Formula	System	Theory	Remark	Result
cleavage of the Zr–O bond by aqueous F⁻ in the Zr(OH)₃-OZr(OH)₃ cluster model of ZrO₂	2 extra explicit H2O, [etchant] = 1 M, incoming ligand coordinates to the metal first	r²SCAN-D4/SMD//B3LYP-D4	this method missed its lab check; includes the metal's uptake of water; the metal may hold too few waters; forms with a further bridge, which can be much lower, were left out	Gibbs energy of the reactant complex relative to the separated reactants (25 °C) -44.7 kJ/mol; Gibbs energy of the first transition state relative to the separated reactants (Zr-F forms, 25 °C) -26.8 kJ/mol; Gibbs energy of the first intermediate relative to the separated reactants (with the bond whole and a new group other than water on the metal, 25 °C) -86.6 kJ/mol; Gibbs energy of the second transition state relative to the separated reactants (H transfer, 25 °C) -44.4 kJ/mol; Gibbs energy of the second intermediate relative to the separated reactants (with the bond whole and a new group other than water on the metal, 25 °C) -83.4 kJ/mol; Gibbs energy of the third transition state relative to the separated reactants (Zr-O breaks, 25 °C) -37.5 kJ/mol
Ga–N bond cleavage in GaCl₂(H₂O)-NHGa(OH)₂(H₂O) (a cluster model of GaN) by HF in aqueous solution	3 extra explicit H2O, [etchant] = 1 M, incoming ligand coordinates to the metal first	r²SCAN-D4/SMD//B3LYP-D4	this method missed its lab check; includes the metal's uptake of water; the metal may hold too few waters; forms with a further bridge, which can be much lower, were left out	Gibbs energy of the reactant complex relative to the separated reactants (25 °C) -12.7 kJ/mol; Gibbs energy of the first transition state relative to the separated reactants (Ga-F forms, 25 °C) 7.6 kJ/mol; Gibbs energy of the intermediate relative to the separated reactants (with the bond whole and a new group other than water on the metal, 25 °C) -21.9 kJ/mol; Gibbs energy of the second transition state relative to the separated reactants (Ga-N breaks, 25 °C) 36.3 kJ/mol; Gibbs energy of the product complex relative to the separated reactants (25 °C) -44.7 kJ/mol
Si-Si oxidation in SiF₃-SiH₃ (Si cluster model) by aqueous H₂O₂ + HF	3 extra explicit H2O, preassociated etchant at 1 mol/L, multistep oxidation	r²SCAN-D4/SMD//B3LYP-D4	this method missed its lab check	Gibbs energy of the reactant complex relative to the separated reactants (25 °C) 28.1 kJ/mol; Gibbs energy of the first transition state relative to the separated reactants (Si-O forms and 2 H transfers, 25 °C) 23.7 kJ/mol; Gibbs energy of the intermediate relative to the separated reactants (adduct, 25 °C) 17.3 kJ/mol; Gibbs energy of the second transition state relative to the separated reactants (2 Si-O bonds form, Si-Si breaks, O-O breaks and H transfer, 25 °C) 15.3 kJ/mol; Gibbs energy of the product complex relative to the separated reactants (25 °C) -548.0 kJ/mol
OH⁻-induced Si–Si cleavage of SiH₂(SiH₃)-SiH₃ in water (cluster model for Si)	no further explicit solvent waters, etchant at 1 M, associative pathway	ωB97M-V/SMD//B3LYP-D4	this method missed its lab check; with so few waters the separated reactants lie too high, so the etchant seems too reactive	Gibbs energy of the reactant complex relative to the separated reactants (25 °C) 14.8 kJ/mol; Gibbs energy of the first transition state relative to the separated reactants (Si-O forms, 25 °C) 28.3 kJ/mol; Gibbs energy of the first intermediate relative to the separated reactants (adduct, 25 °C) -21.3 kJ/mol; Gibbs energy of the second intermediate relative to the separated reactants (with the bond broken and a new group on the center, 25 °C) -26.2 kJ/mol; Gibbs energy of the third transition state relative to the separated reactants (H transfer, 25 °C) -14.3 kJ/mol; Gibbs energy of the product complex relative to the separated reactants (25 °C) -93.1 kJ/mol
breaking of the Sn-O bond by HCl(aq) in tin silicate modeled as the cluster SnF₃-OSi(OH)₃	1 M pre-complexed etchant, +3 explicit H2O, new metal-ligand bond forms first	ωB97M-V/C-PCM//B3LYP-D4	this method missed its lab check; includes the metal's uptake of water; the metal may hold too few waters; forms with a further bridge, which can be much lower, were left out	Gibbs energy of the reactant complex relative to the separated reactants (25 °C) -110.0 kJ/mol; Gibbs energy of the first transition state relative to the separated reactants (Sn-Cl forms, 25 °C) -68.8 kJ/mol; Gibbs energy of the first intermediate relative to the separated reactants (with the bond whole and a new group other than water on the metal, 25 °C) -145.3 kJ/mol; Gibbs energy of the second transition state relative to the separated reactants (H transfer, 25 °C) -137.3 kJ/mol; Gibbs energy of the second intermediate relative to the separated reactants (with the bond whole and a new group other than water on the metal, 25 °C) -142.2 kJ/mol; Gibbs energy of the third transition state relative to the separated reactants (Sn-O breaks, 25 °C) -102.9 kJ/mol
hydrolytic Hf–N bond cleavage with H₃O⁺ in acidic aqueous solution (oxidised hafnium nitride surface modelled as a Hf(OH)₃-NHHf(OH)₃ cluster)	extra explicit H2O: 3, etchant: 1 mol/L, reaction type: hydrolysis	PBE0-D3(BJ)/SMD//B3LYP-D4	this method missed its lab check; includes the metal's uptake of water; the metal may hold too few waters; forms with a further bridge, which can be much lower, were left out	Gibbs energy of the reactant complex relative to the separated reactants (25 °C) -164.5 kJ/mol
Al–As bond cleavage in AlCl₂(H₂O)-AsH₂ (a cluster model of AlAs) by H₃PO₄ in aqueous solution	3 extra explicit H2O, [etchant] = 1 M, incoming ligand coordinates to the metal first	PBE0-D3(BJ)/SMD//B3LYP-D4	this method missed its lab check; includes the metal's uptake of water; the metal may hold too few waters	Gibbs energy of the reactant complex relative to the separated reactants (25 °C) -13.7 kJ/mol; Gibbs energy of the first transition state relative to the separated reactants (H transfer, 25 °C) 11.5 kJ/mol; Gibbs energy of the first intermediate relative to the separated reactants (with the bond whole and no new group other than water on the metal, 25 °C) -60.8 kJ/mol; Gibbs energy of the second transition state relative to the separated reactants (Al-O forms, 25 °C) -11.1 kJ/mol; Gibbs energy of the second intermediate relative to the separated reactants (with the bond whole and a new group other than water on the metal, 25 °C) -78.8 kJ/mol; Gibbs energy of the third transition state relative to the separated reactants (Al-As breaks, 25 °C) -73.6 kJ/mol
water-induced Zr–O bond scission in aqueous Zr(OH)₃-OZr(OH)₃ (a molecular model of ZrO₂)	+3 explicit H2O, pure H2O, hydrolysis	r²SCAN-D4/SMD//B3LYP-D4	this method missed its lab check; includes the metal's uptake of water; the metal may hold too few waters; forms with a further bridge, which can be much lower, were left out	Gibbs energy of the reactant complex relative to the separated reactants (25 °C) -81.2 kJ/mol; Gibbs energy of the transition state relative to the separated reactants (Zr-O breaks, 25 °C) -34.3 kJ/mol; Gibbs energy of the product complex relative to the separated reactants (25 °C) -43.1 kJ/mol
NH₄⁺-assisted cleavage by F⁻ of the Ge–Si bond in a GeH₃-SiH₃ cluster representing SiGe in water	extra explicit H2O: 3, etchant: 1 mol/L, preassociated, pathway: direct, no adduct	PBE0-D3(BJ)/SMD//B3LYP-D4	this method missed its lab check	Gibbs energy of the reactant complex relative to the separated reactants (25 °C) 28.0 kJ/mol; Gibbs energy of the first intermediate relative to the separated reactants (with the bond broken and a new group on the center, 25 °C) 160.8 kJ/mol; Gibbs energy of the second intermediate relative to the separated reactants (with the bond broken and a new group on the center, 25 °C) 165.2 kJ/mol; Gibbs energy of the product complex relative to the separated reactants (25 °C) 61.9 kJ/mol
aqueous-phase oxidation of Si(GeH₃)(OH)₂-GeH₃ (a cluster representing SiGe) at the Si-Ge bond by the HO₂⁻ ion	microsolvated by 4 additional H2O, c(etchant) = 1 mol/L, oxidation in multiple steps	PBE0-D3(BJ)/SMD//B3LYP-D4	this method missed its lab check	Gibbs energy of the reactant complex relative to the separated reactants (25 °C) -20.2 kJ/mol; Gibbs energy of the first transition state relative to the separated reactants (Si-O forms, 25 °C) 25.1 kJ/mol; Gibbs energy of the intermediate relative to the separated reactants (adduct, 25 °C) -3.6 kJ/mol; Gibbs energy of the second transition state relative to the separated reactants (Ge-O forms, Si-Ge breaks, O-O breaks and H transfer, 25 °C) 10.4 kJ/mol; Gibbs energy of the product complex relative to the separated reactants (25 °C) -468.4 kJ/mol
Si–O cleavage reaction Si(OSiH₃)(CH₃)₂–OSiH₃ + HF₂⁻ + NH₄⁺ in water (cluster model of low-κ OSG)	3 extra explicit H2O, [preassociated etchant] = 1 M, associative mechanism	LC-ωPBE-D3(BJ)/SMD//B3LYP-D4	this method missed its lab check	Gibbs energy of the reactant complex relative to the separated reactants (25 °C) 28.0 kJ/mol; Gibbs energy of the first transition state relative to the separated reactants (Si-F forms and H transfer, 25 °C) 82.9 kJ/mol; Gibbs energy of the intermediate relative to the separated reactants (adduct, 25 °C) 69.2 kJ/mol; Gibbs energy of the second transition state relative to the separated reactants (Si-O breaks and 2 H transfers, 25 °C) 75.0 kJ/mol; Gibbs energy of the product complex relative to the separated reactants (25 °C) 36.0 kJ/mol
Ge-Ge bond-breaking attack of OH⁻(aq) on the Ge(OH)F₂-GeH₃ cluster model of germanium	explicit solvation by 3 further H2O, 1 mol dm⁻³ etchant, by an associative mechanism	LC-ωPBE-D3(BJ)/SMD//B3LYP-D4	this method missed its lab check	Gibbs energy of the reactant complex relative to the separated reactants (25 °C) -0.4 kJ/mol; Gibbs energy of the first transition state relative to the separated reactants (Ge-O forms and 2 H transfers, 25 °C) 27.7 kJ/mol; Gibbs energy of the first intermediate relative to the separated reactants (adduct, 25 °C) -41.3 kJ/mol; Gibbs energy of the second transition state relative to the separated reactants (Ge-Ge breaks, 25 °C) 97.8 kJ/mol; Gibbs energy of the second intermediate relative to the separated reactants (with the bond broken and a new group on the center, 25 °C) 88.4 kJ/mol; Gibbs energy of the third transition state relative to the separated reactants (H transfer, 25 °C) 89.7 kJ/mol
aqueous oxidation of the Si-H bond of SiH(NH2)2-H (a cluster model of hydrogen-rich nitride or polysilazane) by peracetic acid	microsolvated by 3 additional H2O, c(etchant) = 1 mol/L, oxidation in multiple steps	ωB97M-V/SMD//B3LYP-D4	this method missed its lab check	Gibbs energy of the reactant complex relative to the separated reactants (25 °C) 29.3 kJ/mol; Gibbs energy of the intermediate relative to the separated reactants (adduct, 25 °C) -21.8 kJ/mol; Gibbs energy of the second transition state relative to the separated reactants (H-O forms, Si-H breaks and O-O breaks, 25 °C) 37.4 kJ/mol; Gibbs energy of the product complex relative to the separated reactants (25 °C) -505.0 kJ/mol
Si(OH)₂F–CH₃ + H₃PO₄ (aqueous Si–C cleavage, low-k organosilicate cluster model)	explicit solvation by 3 further H2O, 1 mol dm⁻³ etchant, by an associative mechanism	LC-ωPBE-D3(BJ)/SMD//B3LYP-D4	this method missed its lab check	Gibbs energy of the reactant complex relative to the separated reactants (25 °C) 17.2 kJ/mol; Gibbs energy of the first transition state relative to the separated reactants (Si-O forms, 25 °C) 50.3 kJ/mol; Gibbs energy of the intermediate relative to the separated reactants (adduct, 25 °C) 39.8 kJ/mol; Gibbs energy of the second transition state relative to the separated reactants (Si-C breaks and 2 H transfers, 25 °C) 164.7 kJ/mol; Gibbs energy of the product complex relative to the separated reactants (25 °C) -61.2 kJ/mol
cleavage of the In–O bond by aqueous F⁻ in the In(OH)F(H₂O)-OIn(OH)₂(H₂O) cluster model of In₂O₃	3 extra explicit H2O, [etchant] = 1 M, incoming ligand coordinates to the metal first	ωB97M-V/SMD//B3LYP-D4	this method missed its lab check; includes the metal's uptake of water; the metal may hold too few waters; forms with a further bridge, which can be much lower, were left out	Gibbs energy of the reactant complex relative to the separated reactants (25 °C) -51.5 kJ/mol; Gibbs energy of the product complex relative to the separated reactants (25 °C) -28.1 kJ/mol
water-induced Ti–O bond scission in aqueous TiF₃-OTi(OH)₃ (a molecular model of TiO₂)	+3 explicit H2O, pure H2O, hydrolysis	ωB97M-V/C-PCM//B3LYP-D4	this method missed its lab check; includes the metal's uptake of water; the metal may hold too few waters; forms with a further bridge, which can be much lower, were left out	Gibbs energy of the reactant complex relative to the separated reactants (25 °C) -66.8 kJ/mol; Gibbs energy of the transition state relative to the separated reactants (Ti-O breaks, 25 °C) -13.6 kJ/mol; Gibbs energy of the product complex relative to the separated reactants (25 °C) -29.3 kJ/mol
aqueous-phase scission of the silicon–oxygen bond in SiF₃-OSiH₃ (a molecular model for SiO₂) by the OH⁻ ion	no further explicit solvent waters, etchant at 1 M, associative pathway	DLPNO-CCSD(T)/CBS//B3LYP-D4 plus ωB97M-V/SMD solvation	this method missed its lab check; with so few waters the separated reactants lie too high, so the etchant seems too reactive	Gibbs energy of the reactant complex relative to the separated reactants (25 °C) 16.3 kJ/mol; Gibbs energy of the intermediate relative to the separated reactants (adduct, 25 °C) -127.9 kJ/mol; Gibbs energy of the second transition state relative to the separated reactants (Si-O breaks and H transfer, 25 °C) -37.1 kJ/mol; Gibbs energy of the product complex relative to the separated reactants (25 °C) -87.4 kJ/mol
Si–N bond rupture upon H₃PO₄ attack on the silicon nitride model compound SiF₃-NHSiH₃ in aqueous media	explicit solvation by 6 further H2O, 1 mol dm⁻³ etchant, by an associative mechanism	PBE0-D3(BJ)/SMD//B3LYP-D4	this method missed its lab check	Gibbs energy of the reactant complex relative to the separated reactants (25 °C) 29.0 kJ/mol; Gibbs energy of the first transition state relative to the separated reactants (Si-O forms, 25 °C) 38.5 kJ/mol; Gibbs energy of the first intermediate relative to the separated reactants (adduct, 25 °C) 13.6 kJ/mol; Gibbs energy of the second transition state relative to the separated reactants (H transfer, 25 °C) 19.4 kJ/mol; Gibbs energy of the second intermediate relative to the separated reactants (adduct, 25 °C) 2.5 kJ/mol; Gibbs energy of the third transition state relative to the separated reactants (Si-O forms, 25 °C) 21.2 kJ/mol
the aqueous cleavage of the Sc-N bond of ScF2(H2O)-NHSc(OH)2(H2O) (a cluster model of ScN) by water	3 further explicit waters, in pure water, hydrolysis	ωB97M-V/C-PCM//B3LYP-D4	this method missed its lab check; includes the metal's uptake of water; the metal may hold too few waters; forms with a further bridge, which can be much lower, were left out	Gibbs energy of the reactant complex relative to the separated reactants (25 °C) -103.3 kJ/mol; Gibbs energy of the transition state relative to the separated reactants (Sc-N breaks and H transfer, 25 °C) -62.3 kJ/mol; Gibbs energy of the product complex relative to the separated reactants (25 °C) -178.9 kJ/mol
Si–Si bond rupture on H₂O attack in aqueous medium (silicon represented by the cluster Si(OH)₃–SiF₃)	associative pathway in pure water, 3 extra explicit H2O	ωB97M-V/C-PCM//B3LYP-D4	this method missed its lab check	Gibbs energy of the reactant complex relative to the separated reactants (25 °C) 6.9 kJ/mol; Gibbs energy of the first transition state relative to the separated reactants (Si-O forms, 25 °C) 32.1 kJ/mol; Gibbs energy of the first intermediate relative to the separated reactants (adduct, 25 °C) 32.9 kJ/mol; Gibbs energy of the second transition state relative to the separated reactants (Si-Si breaks and H transfer, 25 °C) 57.9 kJ/mol; Gibbs energy of the second intermediate relative to the separated reactants (with the bond broken and a new group on the center, 25 °C) 25.0 kJ/mol; Gibbs energy of the third transition state relative to the separated reactants (H transfer, 25 °C) 16.9 kJ/mol
attack of OH⁻ on SiF₃-OTi(OH)₃ (a cluster representing titanium silicate) that breaks the Si–O bond in water	explicit solvation by 3 further H2O, 1 mol dm⁻³ etchant, by an associative mechanism	r²SCAN-D4/SMD//B3LYP-D4	this method missed its lab check; includes the metal's uptake of water; the metal may hold too few waters; forms with a further bridge, which can be much lower, were left out	Gibbs energy of the reactant complex relative to the separated reactants (25 °C) -47.8 kJ/mol; Gibbs energy of the first transition state relative to the separated reactants (Si-O forms and H transfer, 25 °C) -33.0 kJ/mol; Gibbs energy of the first intermediate relative to the separated reactants (adduct, 25 °C) -70.0 kJ/mol; Gibbs energy of the second transition state relative to the separated reactants (Si-O forms, 25 °C) -36.8 kJ/mol; Gibbs energy of the second intermediate relative to the separated reactants (adduct, 25 °C) -42.5 kJ/mol; Gibbs energy of the third intermediate relative to the separated reactants (adduct, 25 °C) -43.5 kJ/mol
silicon nitride wet-etch step in which water, aided by NH₃, cleaves the Si-N bond of the model cluster Si(NHSiH₃)₂(NH₂)-NHSiH₃ in aqueous solution	explicit solvation by 3 further H2O, 1 mol dm⁻³ etchant, by an associative mechanism	LC-ωPBE-D3(BJ)/SMD//B3LYP-D4	this method missed its lab check	Gibbs energy of the reactant complex relative to the separated reactants (25 °C) 22.3 kJ/mol; Gibbs energy of the first transition state relative to the separated reactants (Si-O forms and H transfer, 25 °C) 60.3 kJ/mol; Gibbs energy of the first intermediate relative to the separated reactants (adduct, 25 °C) 63.6 kJ/mol; Gibbs energy of the second transition state relative to the separated reactants (H transfer, 25 °C) 62.0 kJ/mol; Gibbs energy of the second intermediate relative to the separated reactants (adduct, 25 °C) 8.0 kJ/mol; Gibbs energy of the third transition state relative to the separated reactants (H transfer, 25 °C) 57.5 kJ/mol
Al–O bond cleavage in Al(OH)₂(H₂O)-OAl(OH)₂(H₂O) (a cluster model of Al₂O₃) by H₃PO₄ in aqueous solution	3 extra explicit H2O, [etchant] = 1 M, incoming ligand coordinates to the metal first	r²SCAN-D4/SMD//B3LYP-D4	this method missed its lab check; includes the metal's uptake of water; the metal may hold too few waters; forms with a further bridge, which can be much lower, were left out	Gibbs energy of the reactant complex relative to the separated reactants (25 °C) -57.2 kJ/mol; Gibbs energy of the first transition state relative to the separated reactants (Al-O forms, 25 °C) -33.8 kJ/mol; Gibbs energy of the second transition state relative to the separated reactants (Al-O breaks, 25 °C) -27.9 kJ/mol; Gibbs energy of the product complex relative to the separated reactants (25 °C) -67.8 kJ/mol
oxidation by aqueous H₂O₂ plus NH₃ of the Si-Si back bond of SiF-Si at a corner of an H-capped Si10 cluster ((111) model)	3 extra explicit H2O, preassociated etchant at 1 mol/L, multistep oxidation	LC-ωPBE-D3(BJ)/SMD//B3LYP-D4	this method missed its lab check	Gibbs energy of the reactant complex relative to the separated reactants (25 °C) 28.1 kJ/mol; Gibbs energy of the first transition state relative to the separated reactants (Si-O forms and H transfer, 25 °C) 39.5 kJ/mol; Gibbs energy of the intermediate relative to the separated reactants (adduct, 25 °C) 36.0 kJ/mol; Gibbs energy of the second transition state relative to the separated reactants (Si-O forms, Si-Si breaks, O-O breaks and H transfer, 25 °C) 55.4 kJ/mol; Gibbs energy of the product complex relative to the separated reactants (25 °C) -480.2 kJ/mol
breaking of the Ti-O bond by H₃PO₄(aq) in titanium silicate modeled as the cluster Ti(OH)₃-OSi(OH)₃	3 extra explicit H2O, [etchant] = 1 M, incoming ligand coordinates to the metal first	r²SCAN-D4/SMD//B3LYP-D4	this method missed its lab check; includes the metal's uptake of water; the metal may hold too few waters; forms with a further bridge, which can be much lower, were left out	Gibbs energy of the reactant complex relative to the separated reactants (25 °C) -23.3 kJ/mol; Gibbs energy of the first intermediate relative to the separated reactants (with the bond whole and a new group other than water on the metal, 25 °C) -43.2 kJ/mol; Gibbs energy of the second transition state relative to the separated reactants (Ti-O forms, 25 °C) -15.1 kJ/mol; Gibbs energy of the second intermediate relative to the separated reactants (with the bond whole and a new group other than water on the metal, 25 °C) -46.5 kJ/mol; Gibbs energy of the third transition state relative to the separated reactants (H transfer, 25 °C) -21.5 kJ/mol
aqueous cleavage of the Ge-O bond in Ge(GeH₃)₃-OGeH₃ (cluster model of germanium's native oxide) by HF₂⁻	explicit solvation by 3 further H2O, 1 mol dm⁻³ etchant, by an associative mechanism	PBE0-D3(BJ)/SMD//B3LYP-D4	this method missed its lab check	Gibbs energy of the reactant complex relative to the separated reactants (25 °C) 24.0 kJ/mol; Gibbs energy of the intermediate relative to the separated reactants (adduct, 25 °C) 46.9 kJ/mol; Gibbs energy of the second transition state relative to the separated reactants (Ge-F forms, Ge-O breaks and H transfer, 25 °C) 72.3 kJ/mol; Gibbs energy of the product complex relative to the separated reactants (25 °C) 26.9 kJ/mol
the aqueous oxidation of the Ge-Ge bond of Ge(OH)3-GeH3 (a cluster model of germanium) by H2O2 with F⁻	3 further explicit waters, etchant at 1 mol/L, its parts already together, multistep oxidation	LC-ωPBE-D3(BJ)/SMD//B3LYP-D4	this method missed its lab check	Gibbs energy of the reactant complex relative to the separated reactants (25 °C) 13.2 kJ/mol; Gibbs energy of the first transition state relative to the separated reactants (Ge-O forms and H transfer, 25 °C) 53.9 kJ/mol; Gibbs energy of the intermediate relative to the separated reactants (adduct, 25 °C) 54.9 kJ/mol; Gibbs energy of the second transition state relative to the separated reactants (Ge-O forms, Ge-Ge breaks, O-O breaks and 2 H transfers, 25 °C) 143.4 kJ/mol; Gibbs energy of the product complex relative to the separated reactants (25 °C) -352.2 kJ/mol
Y–O bond cleavage in Y(OH)F(H₂O)-OY(OH)₂(H₂O) (a cluster model of Y₂O₃) by HCl in aqueous solution	1 M pre-complexed etchant, +3 explicit H2O, new metal-ligand bond forms first	LC-ωPBE-D3(BJ)/SMD//B3LYP-D4	this method missed its lab check; includes the metal's uptake of water; the metal may hold too few waters; forms with a further bridge, which can be much lower, were left out	Gibbs energy of the reactant complex relative to the separated reactants (25 °C) -137.7 kJ/mol; Gibbs energy of the first transition state relative to the separated reactants (Y-Cl forms, 25 °C) -115.5 kJ/mol; Gibbs energy of the product complex relative to the separated reactants (25 °C) -112.4 kJ/mol
aqueous-phase oxidation of Cd(OH)(H₂O)₂-TeH (a model cluster for CdTe) with Br₂ at the Cd-Te bond	microsolvated by 3 additional H2O, c(etchant) = 1 mol/L, oxidation in multiple steps	LC-ωPBE-D3(BJ)/SMD//B3LYP-D4	this method missed its lab check; a structure keeps a stray imaginary mode; includes the metal's uptake of water; the metal may hold too few waters	Gibbs energy of the reactant complex relative to the separated reactants (25 °C) 8.7 kJ/mol; Gibbs energy of the first intermediate relative to the separated reactants (with the bond whole and no new group other than water on the metal, 25 °C) -87.8 kJ/mol; Gibbs energy of the second intermediate relative to the separated reactants (with the bond whole and no new group other than water on the metal after the oxidant has split, 25 °C) -133.8 kJ/mol; Gibbs energy of the third intermediate relative to the separated reactants (with the bond whole and no new group other than water on the metal after the oxidant has split, 25 °C) -162.2 kJ/mol; Gibbs energy of the product complex relative to the separated reactants (25 °C) -208.7 kJ/mol
NH₃-mediated Si–Ge bond hydrolysis in Si(GeH₃)₂(OH)–GeH₃ (SiGe cluster model) in water	1 M etchant, +3 explicit H2O, direct reaction, no adduct formed	ωB97M-V/C-PCM//B3LYP-D4	this method missed its lab check	Gibbs energy of the reactant complex relative to the separated reactants (25 °C) 17.0 kJ/mol; Gibbs energy of the first transition state relative to the separated reactants (Si-O forms, Si-Ge breaks and H transfer, 25 °C) 54.2 kJ/mol; Gibbs energy of the intermediate relative to the separated reactants (with the bond broken and a new group on the center, 25 °C) 17.0 kJ/mol; Gibbs energy of the second transition state relative to the separated reactants (H transfer, 25 °C) 29.1 kJ/mol; Gibbs energy of the product complex relative to the separated reactants (25 °C) -51.3 kJ/mol
combined attack of HF and H₃O⁺ on an InCl₂(H₂O)-OIn(OH)₂(H₂O) cluster representing In₂O₃ with In–O bond rupture in aqueous medium	1 M pre-complexed etchant, +3 explicit H2O, new metal-ligand bond forms first	LC-ωPBE-D3(BJ)/SMD//B3LYP-D4	this method missed its lab check; a structure keeps a stray imaginary mode; includes the metal's uptake of water; the metal may hold too few waters; forms with a further bridge, which can be much lower, were left out	Gibbs energy of the reactant complex relative to the separated reactants (25 °C) -107.4 kJ/mol
the aqueous cleavage of the Si-O bond of Si(OH)2F-OSi(OH)3 (a cluster model of SiO2) by water	1 further explicit water, in pure water, associative path	LC-ωPBE-D3(BJ)/SMD//B3LYP-D4	this method missed its lab check	Gibbs energy of the reactant complex relative to the separated reactants (25 °C) 6.5 kJ/mol; Gibbs energy of the first transition state relative to the separated reactants (Si-O forms, 25 °C) 45.3 kJ/mol; Gibbs energy of the first intermediate relative to the separated reactants (adduct, 25 °C) 36.8 kJ/mol; Gibbs energy of the second transition state relative to the separated reactants (2 H transfers, 25 °C) 76.3 kJ/mol; Gibbs energy of the second intermediate relative to the separated reactants (adduct, 25 °C) 55.4 kJ/mol; Gibbs energy of the product complex relative to the separated reactants (25 °C) 29.7 kJ/mol